First-principles data

crystal & space group & case & functional & remark & result \\
\hline
CsCl-type nickel monoaluminide & - & tantalum replacing aluminum & PBEsol & not checked against measurements & ΔE$_{f}$ at a hydrostatic volume change ΔV/V$_{0}$ = -1.5% 108 meV; ΔE$_{f}$ at a hydrostatic volume change ΔV/V$_{0}$ = +1.5% -101 meV; change in defect formation energy at -2% biaxial strain in the (001) plane 112 meV; change in defect formation energy at +2% biaxial strain in the (001) plane -77 meV; formation energy relative to the unstrained crystal at -1% strain under [100] uniaxial stress 16 meV; formation energy relative to the unstrained crystal at +1% strain under [100] uniaxial stress -13 meV \\
Al$_{2}$O$_{3}$/In-terminated InP(001) & - & In atom (bonded to 1 H at 1.74 Å, 1 O at 2.14 Å and 2 P at 2.56 to 2.63 Å; 0.5 Å into the InP from the interface) in a stack & PBEsol ΔSCF on HSE06 geometries & atoms' shifts narrowly missed their lab check; one small model of the interface & In 3d core-level shift with respect to the mean binding energy in the InP interior -0.31 eV; In 3d XPS shift (initial-state part, referenced to the average peak position inside the InP) -0.66 eV; ΔBE(In 3d) from final-state screening (vs. InP interior average) 0.35 eV \\
the gas-phase reaction CoCp(C2Me2)(CO) → CoCp(CO) + butyne & - & C2Me2: 2-butyne, butyne: 2-butyne & a collision-limit estimate on PBE0-D3(BJ) & not checked against measurements; at the collision or kT/h limit & maximum possible log10 k∞ at 400 °C, k∞ in s⁻¹ 13.1 \\
amorphous SiO2 of low density & - & reaction Si-O + H2O → Si-OH + H-O of one molecule with one Si-O bond, at one 1.63 Å bond picked as typical, with the attacked Si bonded to 4 O, and the leaving O to 2 Si at an angle of 127° to the bond & r2SCAN+rVV10 & barely checked against measurements; the glass is a bond-switching model; probably about 0.2 eV too low, to judge by coupled cluster on molecules & reaction barrier measured from the free molecule and the empty glass 1.36 eV; E$_{TS}$ − E(lowest state of the molecule beside the bond) 1.84 eV \\
pristine (0001) facet of β-phase Si$_{3}$N$_{4}$ & - & etch step CHF3(g) → CHF (on 1 N) + 2 F (each on 1 Si), with the surface's Si-N parted (CHF3 breaking its C-F bond), 1.50 nm² surface cell & r2SCAN+rVV10 & the surface is metastable, as it has a lower form; so low a frequency is only rough & lower bound for the imaginary wavenumber at the transition state 62 1/cm \\
clean Cu(111) compared with amorphous HfO$_{2}$ with an OH density of 6.7 nm⁻² & - & initial uptake of (cyclopentadienyl)tris(dimethylamido)hafnium after the inhibitor methanethiol (100 Pa; a layer with a one-molecule gap in each cell wherever it stays), gas-phase precursor at a pressure of 10 Pa & transition-state theory on r2SCAN+rVV10 (no better than guessing on published processes) & this method missed its lab check on sticking probabilities; first steps on ideal surfaces, not a film's selectivity; one patch of a glass that a learned potential made; this approach missed its lab check on selectivity; uptake on HfO2 may be too low & log10 of the uptake rate ratio of Cu(111) to HfO$_{2}$ at 150 °C -5.6 \\
Ta at the coincidence interface of Mo(110) with Si-terminated 3C-SiC(111) & - & one solute atom per 0.84 nm², matched at 6:5 surface cells, rotated by 19.5°, SiC strained by 2.3% and 0.2% & r2SCAN & this method missed its lab check; an idealized interface, with no sites tried inside the SiC & Rice-Wang embrittlement energy per solute atom, signed negative for embrittlers and positive for cohesion enhancers, solute ending up on the Mo fracture surface 0.12 eV; W$_{sep}$(segregated) − W$_{sep}$(clean), solute on the Mo free surface 0.02 J/m2 \\
ZnO(0001) (wurtzite, hydroxylated, 5.6 bridging OH/nm²) & - & C atom (bonded to 3 H and C) of intact adsorbed EtOH, areal coverage of 0.92 per square nanometer & r2SCAN ΔSCF on r2SCAN+rVV10 geometries & not checked against measurements; the slab has an unscreened polarization field; at best metastable, as a reacted form is lower; a bond of the surface opens & core-level C 1s binding-energy shift (relative to C bonded to 3 H and C in gaseous EtOH) -2.06 eV; initial-state part of the C 1s shift (relative to C bonded to 3 H and C in gaseous EtOH) -0.60 eV; final-state (screening) part of the C 1s shift (relative to C bonded to 3 H and C in gaseous EtOH) -1.46 eV \\
gas-phase dissociative electron attachment e⁻ + TaMeCl → TaCl⁻ + CH3 & - & - & r2SCAN-D4//ωB97X-D3(BJ) & not checked against measurements; includes a large, rough spin-orbit shift; a ground state's spin is unsure & thermochemical reaction threshold ΔE(0 K) 1.93 eV \\
Mo((CH3)3CN)2(N(CH3)2) adsorbed on Mo(110) & - & - & rev-vdW-DF2 & this method missed its lab check & formation energy (reference phases: Mo(s), CH$_{4}$(g), NH$_{3}$(g), H$_{2}$(g)) 4.25 eV \\
tantalum & Im$\bar{3}$m, no. 229 & phosphorus atoms randomly occupying tantalum lattice sites, defect-to-lattice-site ratio 3.0:100 & PBEsol & - & N(E$_{F}$) 1.2 states/(eV atom) \\
P21/c monoclinic phase of HfO$_{2}$ with Mg dopants at 3.12% of cation sites and charge-neutralizing O vacancies at 1.56% of sites & - & Hf$_{31}$MgO$_{63}$ SQS supercell, one configuration, matched to the polar phase's (111) plane at -2% biaxial strain, own lowest-energy orientation & r2SCAN & not checked against measurements; the monoclinic phase is strongly distorted & energy relative to the polar orthorhombic Pca2_1 film -5.8 meV per formula unit \\
missing oxygen atom in amorphous In-Ga-Zn oxide with In, Ga and Zn in the atomic ratio 1:2:1 & - & sample #2, 171 atoms & HSE06 & a learned potential made the glass; not checked against measurements; corrected for the glass's own relaxation & percolation barrier for migration, referenced to the deepest site, charge +2 1.25 eV \\
one Cu atom on free-standing pristine monolayer 1H-WS2 & - & where it lands, in a periodic sheet of 81 atoms & r2SCAN+rVV10 & - & energy of the highest occupied state referenced to the atom-side vacuum level -4.30 eV; energy of the lowest unoccupied state referenced to the atom-side vacuum level -3.98 eV \\
amorphous oxide with a metal composition of In:Ga:Zn = 1:3:2 & - & Ga atom (bonded to 5 O; 3.84 Å from the defect) at an O vacancy holding one H (charge -1; as H on metal; the missing O was bonded to 1 In, 1 Ga and 2 Zn; nearest metals Zn at 1.4 Å, Ga at 1.6 Å, Zn at 2.3 Å, In at 2.4 Å and Ga at 3.4 Å) & HSE06 on r2SCAN geometries & such values missed their lab check; a learned potential made the glass; it may ionize in a larger cell; metals trap two of the electrons, and in HSE06 such forms are almost never as stable as charge +1 & ⁷¹Ga NMR quadrupolar coupling parameter C_Q 14.9 MHz \\
gaseous RhCl2⁻ & - & triplet, anion of: rhodium dichloride & B2GP-PLYP-D3(BJ)//ωB97X-D3(BJ) & the singlet is spin-contaminated, so the true gap is probably about twice this & electronic energy of the singlet state with respect to the triplet state 0.48 eV \\
system of two uncharged Ir atoms in free space & - & lowest state identified, spin-unrestricted SCF & scalar-relativistic Hartree-Fock & unlike r2SCAN's & excess of α over β electrons at an interatomic distance of 2.2 Å 6 \\
SiO$_{2}$ glass with six Si atoms per OH group (represented by Si$_{36}$O$_{75}$H$_{6}$) & - & reaction Si-OH + H2O → Si-OH + H2O of one molecule with one Si-OH bond, at one 1.62 Å bond picked for a low transition state, with the attacked Si bonded to 4 O, and the leaving O to 1 H and 1 Si at an angle of 114° to the bond, with the molecule beside it, before it reacts & r2SCAN+rVV10 & the glass is a bond-switching model & net atomic charge on the attacked Si (Bader) 3.25 e; QTAIM charge of the leaving O atom -1.47 e; QTAIM charge of the molecule's O atom -1.27 e; Bader charge q(H) of the transferred atom 0.63 e \\
the aqueous cleavage of the W-O bond of WO2(OH)-OWO2OH (a cluster model of WO3) by NH2OH (by its O) & - & 3 further explicit waters, etchant at 1 mol/L, a path on which the metal first binds the new group & ωB97M-V/SMD//B3LYP-D4 & this method missed its lab check; includes the metal's uptake of water; the metal may hold too few waters; forms with a further bridge, which can be much lower, were left out & electronic energy change on forming the reactant complex from the isolated reactants -118.1 kJ/mol; TS1 electronic energy relative to infinitely separated reactants (W-O bond forming, H transferring) -110.2 kJ/mol; ΔE$_{el}$(INT1, bond intact, new non-aqua ligand on the metal) vs. separated reactants -141.8 kJ/mol; electronic energy change from the isolated reactants to transition state 2 (hydrogen transfer) -79.5 kJ/mol; relative electronic energy of intermediate 2 with the bond uncleaved and a new ligand other than water at the metal center (separated reactants = 0) -116.1 kJ/mol; electronic energy of the exit-channel complex relative to the separated-reactant asymptote -63.8 kJ/mol \\
β-gallium(III) oxide & - & tungsten interstitial, optimal growth conditions for doping, W at 0 eV on a chemical-potential scale where the pure element is 0 & r2SCAN with HSE06 band edges & a lower state may be missing; an unsure finite-size correction; not checked against measurements & formation energy at the VBM for charge state +6 -10.30 eV; formation energy at the VBM for charge state +5 -8.82 eV; formation energy at the VBM for charge state +4 -6.67 eV; formation energy at the VBM for charge state +3 -3.97 eV; E$_{form}$ (E$_{F}$ at midgap) 1.67 eV \\
low-density a-InGaZnO$_{4}$ model with ρ = 5.53 g·cm⁻³ & - & O atom (bonded to 3 In at 2.06 to 2.23 Å), quenched sample no. 7, free of defects & r2SCAN & such values missed their lab check; a learned potential made the glass & C_Q(¹⁷O) 4.48 MHz; η$_{Q}$ 0.88 \\
the reaction Cu(hfac)(vtms)(g) + 3/2 [AlI3]2(g) + 7/2 H2(g) → CuAl2(s) + Al(hfac)I2(g) + vtms(g) + 7 HI(g) & - & hfac: hexafluoroacetylacetonate, vtms: vinyltrimethylsilane, SiC5H12 & ωB97M(2) with measured sublimation enthalpies and rev-vdW-DF2's formation energy of the solid & the same calculation in ωB97M-V missed its lab check & Δ$_{r}$H(298 K) 6.17 eV \\
gaseous Se(iPr) & - & name: isopropylselenium & PBE0-D3(BJ)//ωB97X-D3(BJ) & not checked against measurements & IE_v 8.52 eV; adiabatic IE 8.46 eV; vertical electron affinity EA_v 1.72 eV; EA_adiab 1.79 eV; vertical detachment energy (VDE) of the anion 1.81 eV \\
bare rutile TiO2(110) & - & reaction Ti* + 4 CF3COOH(g) → Ti vacancy holding 4 H + Ti(CF3COO)4(g) at a top Ti atom (originally bonded to 5 O), 1.15 nm² cell & ωB97M-V//r2SCAN+rVV10 & r2SCAN+rVV10 missed its lab check on which materials etch; sensitive to the slab's thickness & overall reaction energy per atom removed -0.88 eV \\